Calculated properties

Compound; System; Functional; Remark; Charge state of lowest formation energy with E_F at the silicon valence band edge [e]; Stable charge state at the Si CBM [e]
interstitial H in the SiO2/Si(111) interface region; depth of 0.8 Å in amorphous SiO2 from interface 2, 1 O neighbor(s) in charge state +1, 1 Si neighbor(s) in charge state -1; TASK; "one site in one model; shallow levels aren't counted; its rebonding leaves an atom further out short of a bond"; 1; -1